compound & case & method & remark & result \\
\hline
bare Ni(111) & N atom (in C2H6N; bonded to 2 C, and to 2 Ni of the surface) of the adsorbed product of the step Ti(NMe2)4 → Ti(NMe2)3* + NMe2*, coverage 1.20 per nm² & r2SCAN ΔSCF on r2SCAN+rVV10 geometries & not checked against measurements; the product may have lower forms & core-level N 1s binding-energy shift (relative to N bonded to 2 C and Ti in gaseous Ti(NMe2)4, after adding the adsorbate-free surface's work function) 0.19 eV; initial-state part of the N 1s shift (relative to N bonded to 2 C and Ti in gaseous Ti(NMe2)4, after adding the adsorbate-free surface's work function) 2.59 eV; final-state (screening) part of the N 1s shift (relative to N bonded to 2 C and Ti in gaseous Ti(NMe2)4, after adding the adsorbate-free surface's work function) -2.40 eV \\
H–Si(100)(2×1) with one Si–H bond per dimer atom & N atom (in C8H18N2Ni; bonded to 2 C and Ni; one of 2 alike) of the adsorbed product of the step Si-H* + Ni(iPr-amd)2 → Si-Ni(iPr-amd)* + HiPr-amd (iPr-amd = N,N'-diisopropylacetamidinato), surface concentration Γ = 0.85 nm⁻² & PBEsol ΔSCF on r2SCAN+rVV10 geometries & not checked against measurements; the product may have lower forms & core-level N 1s binding-energy shift (relative to N bonded to 3 H in gaseous NH3) -2.93 eV \\
fluorinated monoclinic HfO2(001) with 7.6 × 10¹⁴ bridging F atoms/cm² & N atom (bonded to 2 C and Si, and to Hf of the surface) of intact adsorbed SiMe2(NMe2)2, surface concentration Γ = 0.95 nm⁻² & HSE06 ΔSCF on r2SCAN+rVV10 geometries & not checked against measurements; one of several forms of this termination; the surface is metastable, as it has a lower form & core-level N 1s binding-energy shift (relative to N bonded to 2 C and Si in gaseous SiMe2(NMe2)2) 1.02 eV \\
clean Cu(111) & N atom (bonded to H, N and C, and to Cu of the surface) of intact adsorbed tBuNHNH2, surface concentration Γ = 1.14 nm⁻² & PBEsol ΔSCF on r2SCAN+rVV10 geometries & not checked against measurements & core-level N 1s binding-energy shift (relative to N bonded to H, N and C in gaseous tBuNHNH2, after adding the adsorbate-free surface's work function) 0.26 eV \\
pseudomorphic Al0.25Ga0.75N/GaN(0001) & N atom (bonded to 1 Al at 1.90 Å and 3 Ga at 1.94 to 1.97 Å; 3.2 Å from the defect's centre; 1.6 Å into the Al0.25Ga0.75N from the interface at the N face (000-1) of GaN) at an N vacancy (charge +1; 1.6 Å into the Al0.25Ga0.75N from the interface at the N face (000-1) of GaN) in a stack & PBEsol ΔSCF on HSE06 geometries & atoms' shifts narrowly missed their lab check; one small model of the interface; the alloy is an ordered stand-in; includes this model's interface dipole & core-level N 1s binding-energy shift (relative to the mean line inside the GaN without the defect) 0.23 eV; initial-state part of the N 1s shift (relative to the mean line inside the GaN without the defect) 0.21 eV; final-state (screening) part of the N 1s shift (relative to the mean line inside the GaN without the defect) 0.02 eV \\
β-Si3N4(0001) surface with 6.0 OH and 6.0 NH groups per nm² & N atom (in C12H33HfN4; bonded to H, 2 C and Hf) of reacted Hf(NEtMe)4 (turned into C12H33HfN4 (with H from the slab, on O)), surface concentration Γ = 0.67 nm⁻² & HSE06 ΔSCF on r2SCAN+rVV10 geometries & not checked against measurements; the surface is metastable, as it has a lower form; other products may be lower & core-level N 1s binding-energy shift (relative to N bonded to 2 C and Hf in gaseous Hf(NEtMe)4) 2.79 eV \\
Si3N4 on the polar faces of Al0.25Ga0.75N & N atom (bonded to 3 Si at 1.70 to 1.77 Å; 5.2 Å from the defect's centre; 4.0 Å into the amorphous Si3N4 from the interface at the metal face (0001) of Al0.25Ga0.75N) at an N vacancy (charge -1; 1.2 Å into the amorphous Si3N4 from the interface at the metal face (0001) of Al0.25Ga0.75N) in a stack & r2SCAN ΔSCF on HSE06 geometries & atoms' shifts narrowly missed their lab check; one small model of the interface & core-level N 1s binding-energy shift (relative to the same atom without the defect) -0.31 eV \\
bare C54-TiSi2(001) & N atom (bonded to H, C and Si) of intact adsorbed SiH2(NHtBu)2, coverage 0.64 per nm² & RPBE ΔSCF on r2SCAN+rVV10 geometries & not checked against measurements; the thin slab distorts; the surface is metastable, as it has a lower form; at best metastable, as a reacted form is lower & core-level N 1s binding-energy shift (relative to N bonded to H, C and Si in gaseous SiH2(NHtBu)2, after adding the adsorbate-free surface's work function) -1.25 eV \\
NH-terminated TiN(111) (1 ML of NH on the sites of the next N layer) & N atom (in C8H24N4Ta; bonded to 2 C and Ta; accepting an H bond from N; one of 4 alike) of the adsorbed product of the step N-H* + Ta(NMe2)5 → N-Ta(NMe2)4* + HNMe2, surface concentration Γ = 1.08 nm⁻² & r2SCAN ΔSCF on r2SCAN+rVV10 geometries & not checked against measurements; an idealized termination; the product may have lower forms; the hole is probably overscreened in this small cell & core-level N 1s binding-energy shift (relative to N bonded to 2 C and Ta in gaseous Ta(NMe2)5, a mean over 5 such atoms, after adding the adsorbate-free surface's work function) -2.11 eV; final-state (screening) part of the N 1s shift (relative to N bonded to 2 C and Ta in gaseous Ta(NMe2)5, a mean over 5 such atoms, after adding the adsorbate-free surface's work function) -1.44 eV \\
orthorhombic-phase Hf0.5Zr0.5O2 with TiN(111) top and bottom electrodes and 5.6 O atoms added per nm² & N atom (bonded to 3 Ti at 2.07 to 2.24 Å and 2 Hf at 2.09 to 2.23 Å; 0.0 Å from the defect's centre; 1.5 Å outside the electrode's outer plane that the polarization points towards) at an O vacancy (1.5 Å outside the electrode's outer plane that the polarization points towards) in a stack & LAK ΔSCF on r2SCAN geometries & atoms' shifts narrowly missed their lab check; one small model of the interface; the oxide has a head-to-head domain wall; includes a wider rearrangement of the stack; atoms move off their sites & core-level N 1s binding-energy shift (relative to the same atom without the defect) -0.36 eV \\
Si3N4 on Si(001) & N atom (bonded to 3 Si at 1.74 to 1.78 Å; 4.3 Å from the defect's centre; 4.5 Å into the amorphous Si3N4 from the interface) at an N vacancy (charge +1; 1.6 Å into the amorphous Si3N4 from the interface) in a stack & PBEsol ΔSCF on HSE06 geometries & atoms' shifts narrowly missed their lab check; one small model of the interface & core-level N 1s binding-energy shift (relative to the mean line inside the amorphous Si3N4 without the defect) 0.32 eV; initial-state part of the N 1s shift (relative to the mean line inside the amorphous Si3N4 without the defect) 0.49 eV; final-state (screening) part of the N 1s shift (relative to the mean line inside the amorphous Si3N4 without the defect) -0.17 eV \\
OH-terminated m-ZrO2(-111) (4.5 bridging OH nm⁻²) & N atom (bonded to H, C and Si; accepting an H bond from O) of intact adsorbed SiH2(NHtBu)2, surface concentration Γ = 0.75 nm⁻² & PBEsol ΔSCF on r2SCAN+rVV10 geometries & not checked against measurements; a bond of the surface opens & core-level N 1s binding-energy shift (relative to N bonded to H, C and Si in gaseous SiH2(NHtBu)2) -0.73 eV \\
α-quartz SiO2(0001) with 9.7 geminal silanols per nm² & N atom (in C11H25HfN3; bonded to H, 2 C and Hf; donating an H bond to O; N-C 1.47 to 1.48 Å, N-Hf 2.39 Å) of reacted HfCp(NMe2)3 (turned into C11H25HfN3 (with H2 from the slab, on O)), coverage 0.70 per nm² & r2SCAN ΔSCF on r2SCAN+rVV10 geometries & not checked against measurements; other products may be lower & core-level N 1s binding-energy shift (relative to N bonded to 2 C and Hf in gaseous HfCp(NMe2)3, a mean over 3 such atoms) 3.25 eV; initial-state part of the N 1s shift (relative to N bonded to 2 C and Hf in gaseous HfCp(NMe2)3, a mean over 3 such atoms) 3.34 eV; final-state (screening) part of the N 1s shift (relative to N bonded to 2 C and Hf in gaseous HfCp(NMe2)3, a mean over 3 such atoms) -0.09 eV \\